We ran ωB97M-V//ωB97X-D3(BJ) on SnCl4⁺ formation via neutral loss of NH3 from SnCl4(NH3)⁺ in the gas phase (remark: not checked against measurements) and found that its dissociation energy at 0 K is 1.85 eV.

When Hf on Ga's site in β-Ga2O3 (C2/m) (octahedral Ga site, charge +1) is calculated with r2SCAN, the displacement of Hf from the lattice site is 0.06 Å.

When an O atom (bonded to 1 In, 1 Ga and 2 Zn; 2.94 Å from the defect) at an O vacancy holding two H (charge 0; as two H on metals; the missing O was bonded to 1 Ga and 2 Zn; nearest metals Zn at 1.8 Å, Zn at 1.9 Å, Ga at 2.4 Å, Zn at 3.3 Å and Ga at 3.3 Å) in amorphous In-Ga-Zn oxide (In:Ga:Zn = 1:1:4) is calculated with r2SCAN (remark: such values missed their lab check; a learned potential made the glass), the quadrupole coupling C_Q of ¹⁷O is -3.61 MHz and the field-gradient asymmetry η is 0.88.

When germanium (space group Fd-3m) with a substitutional thallium concentration of 1.4×10²¹ atoms/cm³ (3.12 at.%) (periodically doped with neutral impurities, r2SCAN cell parameters from before doping, excluding SOC, CB edge read at the L point) is calculated with LAK on r2SCAN geometries (remark: the same calculation in HSE06 missed its lab check), the calculated change in the band gap (undoped host with as many holes in jellium) is 0.007 eV, the rise of the absorption edge (undoped host with as many holes in jellium) is 0.881 eV, the optical effective mass (undoped host with as many holes in jellium) is 0.329 m_e and the unscreened plasma energy (undoped host with as many holes in jellium) is 2.39 eV.

When Sn-substituted brookite TiO2 (6 Sn replacing Ti per 8 formula units) (one quasi-random cell, stress-free, space group Pc) is calculated with HSE06 on r2SCAN+rVV10 geometries (remark: not checked against measurements; the brookite cell's phonons weren't tested), the calculated band gap is 4.26 eV.

When gaseous HBr (partial pressure 10 Pa in 100 Pa of N2) is calculated with unimolecular rate theory on r2SCAN-D4//PBE0-D3(BJ) (remark: the same calculation in ωB97M-V missed its lab check on main-group rates), the log10 of an upper bound on the total one-step unimolecular decomposition rate in s⁻¹ (100 °C) is -43.0, the log10 of an upper bound on the total one-step unimolecular decomposition rate in s⁻¹ (200 °C) is -32.5, the log10 of an upper bound on the total one-step unimolecular decomposition rate in s⁻¹ (300 °C) is -25.7 and the log10 of an upper bound on the total one-step unimolecular decomposition rate in s⁻¹ (400 °C) is -20.9.

When an O atom (bonded to 2 In and 2 Ga; 3.05 Å from the defect) at interstitial H (charge +1; as a hydroxyl; nearest metals Ga at 2.5 Å, Ga at 2.5 Å, Ga at 2.7 Å, Ga at 3.3 Å and Ga at 3.5 Å) in a-InGaO (In:Ga = 1:2) is calculated with LAK on r2SCAN geometries (remark: such values missed their lab check; a learned potential made the glass), the quadrupole coupling C_Q of ¹⁷O is -2.85 MHz.

When F_O in amorphous In-Ga-Zn-O (In:Ga:Zn = 1:1:2) (Fermi energy set to the CBM, with respect to ½F2 and ½O2) is calculated with HSE06 (remark: a learned potential made the glass; not checked against measurements; some of its traps are shallow in r2SCAN, and may ionise in a larger cell), the standard deviation over sites of the formation energy (charge -1) is 0.69 eV.

When gaseous Ir(MeCp)⁻ (quartet, anion of: (methylcyclopentadienyl)iridium) is calculated with r2SCAN-D4//ωB97X-D3(BJ), the electronic energy of the doublet relative to the quartet is 0.47 eV.

We ran r2SCAN+rVV10 on a rearranged form of bare β-Si3N4(0001), after replacing 2 N by 3 O at 1.3 places per nm² (in-plane supercell area: 1.50 nm2) (remark: a rebuilt layer, which a real surface needn't reach) and found that its number of broken back bonds in the cell is 3.

When H_i defect in amorphous In-Ga-Zn oxide, cation ratio In:Ga:Zn = 2:1:1 (averaged over oxygen sites bound to 1 indium, 1 gallium and 2 zinc atoms) is calculated with r2SCAN (remark: a learned potential made the glass; not checked against measurements), the energy relative to the average O site (charge +1) is -0.04 eV.

We ran r2SCAN-D4//ωB97X-D3(BJ) on gaseous Ni(PF3)3 (name: tris(trifluorophosphine)nickel) (remark: not checked against measurements; the double hybrid and the other functionals disagree) and found that its vertical ionization energy is 9.00 eV and its adiabatic ionization energy is 8.23 eV.

We ran HSE06 on interstitial H in 4H-SiC (P63mc) (4H polytype, charge 0, spin 1/2, about C3v symmetry, nucleus: Si with 4 C at 1.89 to 1.91 Å and 1 H at 1.94 Å, 1.94 Å from the atom with the most spin, mean of 3 alike) (remark: this charge is never the stable one) and found that its net spin on the atom (in its Voronoi cell) is 0.015 electrons, its net s spin on the atom (in its PAW sphere) is 0.003 electrons, its net p spin on the atom (in its PAW sphere) is -0.005 electrons and its net d spin on the atom (in its PAW sphere) is 0.013 electrons.

When dissociation of adsorbed SiICH3 into SiCH3* and I* on Si-terminated C54 TiSi2(111) is calculated with RPBE//rev-vdW-DF2, the activation barrier from the adsorbed reactant is 0.29 eV.

When the gas-phase reaction InFCl2 → InCl2 + F is calculated with PBE0-D3(BJ), the In-F distance to the leaving ligand in the reactant is 1.927 Å, the total Wiberg-Mayer bond order to the leaving ligand is 0.64, the relaxed force constant of the bond that breaks is 360 N/m, the Bader charge on the leaving ligand in the reactant is -0.70 e and the electronic dissociation energy to unrelaxed fragments is 430 kJ/mol.

We ran transition-state theory on rev-vdW-DF2//r2SCAN+rVV10 on the reaction [C4H10O3P]* + Mo(CO)6 → [C4H10O3P]Mo(CO)5* + CO at a full inhibitor layer of butylphosphonic acid (bound by BuPO3H2 + OH* → PC4H10O3* + H2O; 3.4 per nm²) on a-SiO2 with an OH site density of 4.1 sites/nm² (1.45 nm² surface unit cell, gas-phase pressure of 10 Pa) (remark: not checked against measurements; an unconfirmed saddle; one patch of a glass that a learned potential made; the slab has a lower form; with estimated vibrations) and found that its Arrhenius activation energy of the reaction from the adsorbed state (250 °C) is 1.36 eV, its log10 of the rate constant of the reaction from the adsorbed state in s⁻¹ (250 °C) is -0.1, its log10 of the reverse rate constant in s⁻¹ (250 °C) is 11.1 and its log10 of the reaction probability per collision (250 °C) is -12.4.